{"compound": "Ca₂InPN₄", "space_group": "Pmn2₁", "method": "DFT-LDA", "density [g/cm3]": 4.26, "signed distance to the hull of all other phases (positive above) [meV per atom]": 155}
{"compound": "Co11AuGa24", "space_group": "I4/mmm", "method": "r²SCAN", "density [g/cm3]": 7.74, "signed distance to the hull of all other phases (positive above) [meV per atom]": 45, "cohesive energy [eV/atom]": 3.59, "density of states at the Fermi energy [per eV per atom]": 0.45}
{"compound": "rock-salt CaO", "experiment": "density 3.32 g/cm³ (theoretical density), cohesive energy 5.5 eV per atom (cubic, atomization enthalpy at 298 K, thermochemical cycle)", "method": "r²SCAN", "density [g/cm3]": 3.38, "signed distance to the hull of all other phases (positive above) [meV per atom]": -965, "cohesive energy [eV/atom]": 5.68}
{"compound": "AgCuCdSnSe₄", "space_group": "I4̄", "method": "r²SCAN+rVV10", "density [g/cm3]": 5.78, "signed distance to the hull of all other phases (positive above) [meV per atom]": 24, "cohesive energy [eV/atom]": 3.26, "density of states at the Fermi energy [per eV per atom]": 0.00}
{"compound": "BaPd₂Sb₂", "space_group": "I4/mmm", "method": "r²SCAN+rVV10", "density [g/cm3]": 8.02, "signed distance to the hull of all other phases (positive above) [meV per atom]": 12, "cohesive energy [eV/atom]": 4.20, "density of states at the Fermi energy [per eV per atom]": 0.39}
{"compound": "Cs₂HfAs₂O₈", "space_group": "Pnma", "method": "r²SCAN", "density [g/cm3]": 4.33, "signed distance to the hull of all other phases (positive above) [meV per atom]": 94, "cohesive energy [eV/atom]": 4.88}
{"compound": "LaB₂C", "space_group": "R3̄m", "system": "no spin", "method": "r²SCAN", "density [g/cm3]": 5.52, "cohesive energy [eV/atom]": 6.50, "density of states at the Fermi energy [per eV per atom]": 0.30}
{"compound": "LuYO₃", "space_group": "Pnma", "method": "r²SCAN", "density [g/cm3]": 7.69, "signed distance to the hull of all other phases (positive above) [meV per atom]": 74, "cohesive energy [eV/atom]": 7.19}
{"compound": "SrBiFeTiO₆", "space_group": "R3", "method": "r²SCAN+U+rVV10", "density [g/cm3]": 6.74, "signed distance to the hull of all other phases (positive above) [meV per atom]": 21}
{"compound": "Ba₂GeO₄", "space_group": "Pna2₁", "experiment": "Ba2GeO4 (orthorhombic, Pnma): density 5.71 g/cm³", "method": "r²SCAN+rVV10", "density [g/cm3]": 5.84, "signed distance to the hull of all other phases (positive above) [meV per atom]": -69, "cohesive energy [eV/atom]": 5.63}
{"compound": "Fe₂Co₃Al", "space_group": "P3̄m1", "method": "r²SCAN", "density [g/cm3]": 7.66, "signed distance to the hull of all other phases (positive above) [meV per atom]": -2, "cohesive energy [eV/atom]": 4.86, "density of states at the Fermi energy [per eV per atom]": 0.15}
{"compound": "CaIn₂Sb₂", "space_group": "P6₃/mmc", "method": "r²SCAN+rVV10", "density [g/cm3]": 5.38, "signed distance to the hull of all other phases (positive above) [meV per atom]": -16, "cohesive energy [eV/atom]": 3.19, "density of states at the Fermi energy [per eV per atom]": 0.03}
{"compound": "Pb₇Ga₁₆SnTe₁₆Se₁₆", "space_group": "C2", "method": "HSEsol", "density [g/cm3]": 6.18, "signed distance to the hull of all other phases (positive above) [meV per atom]": 30}
{"compound": "Mg", "space_group": "P-6m2", "system": "no spin", "experiment": "Mg (P63/mmc): density 1.74 g/cm³ (cast), cohesive energy 1.52 eV per atom (sublimation energy)", "method": "r²SCAN", "density [g/cm3]": 1.75, "cohesive energy [eV/atom]": 1.69, "density of states at the Fermi energy [per eV per atom]": 0.339}
{"compound": "YThZn17", "space_group": "R3m", "method": "r²SCAN", "density [g/cm3]": 7.97, "signed distance to the hull of all other phases (positive above) [meV per atom]": 2, "cohesive energy [eV/atom]": 2.12, "density of states at the Fermi energy [per eV per atom]": 0.19}
{"compound": "ZrTi5N6", "space_group": "C2/m", "method": "r²SCAN", "density [g/cm3]": 5.77, "signed distance to the hull of all other phases (positive above) [meV per atom]": 39, "cohesive energy [eV/atom]": 6.72, "density of states at the Fermi energy [per eV per atom]": 0.39}